Simulation summary

Calculations on the third transition state in the aqueous cleavage of the Si-Ge bond of SiH2-Ge on an edge of a ten-atom cage cut from silicon and capped with H, as on a (100) face, with Si elsewhere (a cluster model of SiGe) by F⁻ (3 further explicit waters, etchant at 1 mol/L, associative path; at this point: Si-O forms and H transfer) with B3LYP-D4/C-PCM yield a Si–Ge(leaving group) distance of 4.253 angstrom, a magnitude of the imaginary wavenumber of 1489 cm-1, a forming Si–O bond distance of 1.954 angstrom and a bond angle between the attacking and departing groups of 42 degrees.
Calculations on Zr on Hf's site next to interstitial O in monoclinic HfO2 in P21/c (charge -1, spin 1/2, about C1 symmetry, nucleus: Hf with 8 O at 2.05 to 2.32 Å, 2.18 Å from the atom with the most spin) with HSE06 (remark: this charge is never the stable one) yield a Voronoi spin population of the atom of -0.013 electrons, a l = 0 projected spin population in the atom's PAW sphere of -0.001 electrons, a spin-up minus spin-down p occupation in the atom's PAW sphere of -0.001 electrons and an integrated d spin density inside the atomic PAW sphere of -0.012 electrons.
With HSE06 on r2SCAN geometries, we obtain for an In atom (neighbours O at 2.05, 2.06, 2.11, 2.15 and 2.30 Å; nearest metal In at 3.30 Å; 3.4 Å from the defect) at interstitial H (charge +1; as a hydroxyl; nearest metals Ga at 2.4 Å, In at 2.6 Å, In at 2.8 Å, In at 2.9 Å and Zn at 3.2 Å) in amorphous mixed oxide of indium, gallium and zinc in the atomic proportions 10:1:1 (remark: such values missed their lab check, which had only other elements; a learned potential made the glass; includes a lasting rearrangement of the glass; the sign means little, as η is near 1) a quadrupole coupling constant C_Q of ¹¹⁵In of 259 MHz and an electric-field-gradient (EFG) asymmetry η of 0.99.
With G0W0@ωB97X-D3(BJ)//ωB97X-D3(BJ), we obtain for gaseous Sc(NMe2)2(OH) (name: bis(dimethylamido)(hydroxo)scandium) (remark: not checked against measurements) a binding energy of occupied level 1 counted down from the HOMO, degenerate levels counted once of 8.0 eV, a binding energy of occupied level 2 counted down from the HOMO, degenerate levels counted once of 8.1 eV, a binding energy of occupied level 3 counted down from the HOMO, degenerate levels counted once of 10.3 eV, a binding energy of occupied level 4 counted down from the HOMO, degenerate levels counted once of 10.9 eV, a binding energy of occupied level 5 counted down from the HOMO, degenerate levels counted once of 11.2 eV and a binding energy of occupied level 6 counted down from the HOMO, degenerate levels counted once of 12.5 eV.
Calculations on Cl at the Σ3(111)[1-10] coherent twin boundary in fcc Rh (with 1.33 solute atoms per square nanometre) with PBEsol (remark: the same calculation in r2SCAN missed its lab check) yield a segregation energy at the most stable site, relative to the most stable site in bulk Rh (negative = bound) of -0.11 eV.
Calculations on cubic ruthenium monosilicide in Pm-3m (stretched along [211], otherwise unconstrained) with r2SCAN (remark: past the first instability in r2SCAN) yield a lowest vibrational frequency of a small supercell strained 7.5% in tension (rigid translations removed, imaginary shown as negative) of -1.21 THz, a lowest vibrational frequency of a small supercell strained 10% in tension (rigid translations removed, imaginary shown as negative) of -2.99 THz and a lowest vibrational frequency of a small supercell strained 15% in tension (rigid translations removed, imaginary shown as negative) of -4.29 THz.
Calculations on wurtzite GaN with Gd on 33.3% of the cation sites ((0001) film at -1% biaxial strain, one quasi-random Ga32Gd16N48 cell, uniform polarization reversal through the layered hexagonal structure) with LDA (remark: the same calculation in r2SCAN+rVV10 missed its lab check; real films switch at far lower fields) yield an Ec (intrinsic, max. path slope, forward) of 32.8 MV/cm and a backward intrinsic coercive field (maximum-slope estimate from the switching path) of 35.0 MV/cm.
With r2SCAN on r2SCAN+rVV10 geometries, we obtain for a Cl atom (bonded to Al of the surface; accepting 2 H bonds from O) of reacted SiH2Cl2 (split into ClH2Si (on O) and Cl (on Al)) on hydroxylated α-Al2O3(1-102) (4.1 terminal OH/nm², 4.1 bridging OH/nm²) (adsorbed at an areal density of 0.82/nm²) (remark: other products may be lower) a Bader atomic charge q(Cl) in the electronic ground state of -0.76 e, a QTAIM charge of Cl in the presence of the core hole, including the hole's charge of 0.02 e and an adsorbate Bader electron gain in the core-hole state (overstates charge transfer) of 0.19.
Calculations on an Al–Li defect pair (Al_Ga–Li_Zn) in monoclinic indium gallium zinc oxide in P2/m (cation-ordered structure, total magnetic moment 2 μB for q = +1 and 1 μB for q = 0) with HSE06 (remark: the pair isn't bound at some charges; the carrier changes its orbital on the way; from an extrapolated curve; such barriers missed their lab check, and real ones can be far lower) yield an electron capture barrier Eb (classical, CCD, initial charge state q = +1) of 0.55 eV, a Marcus barrier for conduction-band electron capture by the +1 charge state of 0.92 eV and a ΔEb for h⁺ capture (Marcus), initial charge state 0 of 0.13 eV.
With r2SCAN+rVV10 with HSE06 band edges, we obtain for Pb on Ge's site in cristobalite-like GeSe2 in I-42d (remark: spin-orbit coupling matters here, and is left out) a (0/-2) transition level above the valence band of 1.56 eV and a (0/-2) transition level below the conduction band of 0.81 eV.
Calculations on vacancy-mediated Mn diffusion in cubic zirconium monocarbide in Fm-3m (substitutional on the Zr site, paired with a Zr vacancy, chemical potentials limited by the elemental phases or spontaneous vacancy formation, competing compounds neglected) with PBEsol on r2SCAN geometries (remark: the same calculation in r2SCAN missed its lab check; a lower path may be missing; diffusion in real samples may be far faster) yield a Zr-rich activation energy for diffusion via equilibrium vacancies of 10.72 eV and a C-rich activation energy for diffusion via equilibrium vacancies of 9.75 eV.
With rev-vdW-DF2, we obtain for the reaction H2* + I* → HI* + H* on Mo(321) precovered with 6.3 I per nm² (1.11 nm² cell) (remark: this method missed its lab check on clean surfaces' barriers; an adsorbed state may be short-lived; only an estimate, as no saddle converged) an Ea relative to separately adsorbed reactants of 1.53 eV and a reverse activation barrier from the separately adsorbed products of 0.83 eV.
Calculations on a surface N atom (bonded to H and Si, and to Ta of the adsorbate; accepting an H bond from N, donating an H bond to N; level with the adsorbate-free surface's top heavy atom) beside the adsorbed product of the step N-Ta(NtBu)(NEt2)2* + NH3 → N-Ta(NtBu)(NH2)(NEt2)* + HNEt2 (earlier: Ta(NtBu)(NEt2)3 binds at N-H and loses NEt2 as HNEt2) on NH2/NH-terminated β-Si3N4(0001) with 6.0 NH2 nm⁻² and 6.0 NH nm⁻² (adsorbed at an areal density of 0.67/nm²) with PBEsol ΔSCF on r2SCAN+rVV10 geometries (remark: its lab check passed, but had no case like this; the product may have lower forms) yield a N 1s core-level binding energy (CLBE, from the surface's pre-adsorption vacuum level, aligned to one measured peak) of 400.89 eV and a binding energy offset of the nitrogen 1s photoemission peak from the substrate's own peak of 0.34 eV.
With r2SCAN+rVV10, we obtain for SiH2(NEt2)2 adsorbed on W(110), with half a layer of O in threefold hollows (2×1) (molecularly adsorbed at 0.59 per nm²) (remark: at best metastable, as a reacted form is lower in r2SCAN+rVV10) a length of the shortest adsorbate-to-surface Si-W bond of 2.57 angstrom, a length of the shortest adsorbate-to-surface H-W bond of 1.85 angstrom, a maximum adsorption-induced Si–H bond length change of 0.235 angstrom, a maximum adsorption-induced Si–N bond length change of 0.043 angstrom and a maximum adsorption-induced C–N bond length change of 0.027 angstrom.
With HSE06 on r2SCAN geometries, we obtain for an O atom (bonded to 3 In; 3.80 Å from the defect) at interstitial H (charge -1; as a hydroxyl; nearest metals In at 2.8 Å, In at 2.8 Å, In at 3.0 Å, In at 3.0 Å and In at 3.2 Å) in amorphous In-Ga oxide (In:Ga = 2:1) (remark: such values missed their lab check; a learned potential made the glass; metals trap two of the electrons, and in HSE06 such forms are almost never as stable as charge +1; includes a lasting rearrangement of the glass) a nuclear quadrupole coupling constant C_Q of ¹⁷O of 4.63 MHz.
With r2SCAN, we obtain for Sb solute in trigonal divanadium nitride in P-31m (chemical potentials bounded by the elemental phases or spontaneous vacancy formation, competing compounds not considered) (remark: this method missed its lab check; this route is in doubt) an equilibrium activation energy Q for diffusion via V vacancies in the V-rich limit, measured from its lowest-energy site of 4.74 eV and an equilibrium activation energy for diffusion by the V vacancy mechanism, relative to its most stable site (N-rich limit) of 3.10 eV.
Calculations on Co_5 cluster on TiN(111) with NH at 100% of the next-layer N sites (lowest in energy among the flat-lying isomers) with r2SCAN+rVV10 (remark: an idealized termination; the flat form isn't level) yield a shortest Co-Co bond length in the cluster of 2.45 angstrom, a closest contact with a surface H atom of 1.74 angstrom, a net atomic charge summed over the cluster, Bader method of 2.29 e, a Σm_Hirshfeld over the cluster atoms (spin only) of 0.2 Bohr magnetons and an adhesion energy of the cluster to the support, without cluster relaxation energy (positive = attractive) of 7.30 eV.
With PBEsol ΔSCF on HSE06 geometries, we obtain for an O atom (bonded to 1 P at 1.63 Å and 1 Si at 1.65 Å with an angle of 153°; bonded to the added P; at the Si/SiO2 interface at the channel's lower face) at a Si dangling bond (backed by two Si and one O) with P in place of the Si (charge 0; 0.4 Å into the Si from the Si/SiO2 interface at the channel's lower face) in a stack of Si(001)/SiO2/HfO2 stack (remark: atoms' shifts narrowly missed their lab check; one small model of the interface) an O 1s XPS chemical shift from the mean line inside the amorphous SiO2 on the top face of the channel in the defect-free stack of -0.96 eV, an O 1s initial-state shift relative to the mean line in the amorphous SiO2 atop the channel, without the defect of 0.25 eV and an O 1s shift, final-state (screening) part, relative to the mean line inside the defect-free amorphous SiO2 on the upper face of the channel of -1.21 eV.
Calculations on Ag on the Zr site in monoclinic zirconium oxide in P2_1/c (spin state with total moment 0 μB for defect charge +1 and 1 μB for defect charge 0) with HISS (remark: the same atoms are lower as another defect; the spin is unsure; one charge is never the lowest (negative U); one vibration describes it poorly; from an extrapolated curve; such values missed their lab check) yield a Huang–Rhys factor S for relaxation in charge state +1 from the geometry of charge state 0 of 46.
With ωB97X-D3(BJ), we obtain for the pre-reaction complex of the gas-phase ligand exchange ReCl5 + BH3 → ReHCl4 + BH2Cl (spin multiplicity 3) a B-Cl bond distance (bond that forms during the reaction) of 2.22 angstrom and a boron-chlorine bond order from Mayer analysis for the bond that the reaction forms of 0.42.
With LAK on r2SCAN geometries, we obtain for a Zn atom (neighbours O at 1.94, 1.96 and 2.02 Å; nearest metal Zn at 2.54 Å; 2.83 Å from the defect) at an O vacancy holding one H (charge 0; as H on metal; the missing O was bonded to 2 Ga and 1 Zn; nearest metals Ga at 1.9 Å, Ga at 2.1 Å, Zn at 2.5 Å, Zn at 2.8 Å and Zn at 2.8 Å) in amorphous gallium zinc oxide with an atomic Ga:Zn ratio of 1:5 (remark: not checked against measurements; a learned potential made the glass; it may ionize in a larger cell; the isotropic part lacks core polarization; this form is never the stable one in HSE06) a contact hyperfine coupling to the Zn-67 nucleus of 193 MHz, a principal ⁶⁷Zn HFCC (smallest in magnitude) of 178 MHz, an intermediate-magnitude principal component of the zinc-67 hyperfine interaction of 184 MHz and a ⁶⁷Zn hyperfine principal value (largest in magnitude) of 216 MHz.
Calculations on a C–Ca defect pair (C_O–Ca_Ga) in β-gallia (charge 0, spin 1/2, on the O site with 3 Ga at a mean 1.91 Å and the Ga site with 6 O at a mean 2.00 Å, about C1 symmetry, nucleus: O with 3 Ga at 1.84 to 1.91 Å, 2.93 Å from the atom with the most spin) with r2SCAN on HSE06 geometries yield a nuclear quadrupole coupling constant of ¹⁷O of 6.45 MHz and a Voronoi spin population of the atom of 0.027 electrons.
Calculations on Ge–O bond cleavage by F⁻ in the germanium silicate cluster model GeF3-OSi(OH)3 in aqueous solution (microsolvated by 3 extra waters, 1 mol/L etchant, associative route) with r2SCAN-D4/SMD//B3LYP-D4 (remark: this method missed its lab check) yield a ΔG‡(25 °C, largest rise from reactants or any earlier minimum) of 37.9 kJ mol⁻¹ and a log10 k (Eyring, per bond, k in s⁻¹, 25 °C, 1 M etchant) of 6.2.
Calculations on Mn on the Al site in zinc-blende aluminium arsenide in F-43m (lowest-energy configuration for each charge state) with HSE06 (remark: not checked against measurements) yield a V_rel (q = 0) of 4.2 Å^3, a slope of the defect formation energy versus biaxial strain in the (001) plane (tensile positive) for charge state 0 of -21 meV/%, a lowest slope of formation energy vs. tensile strain among defect orientations, uniaxial stress along [110], charge 0 of -32 meV/% and a rate of change of the formation energy with uniaxial-stress tensile strain along [110], q = 0, highest value over orientations of 12 meV/%.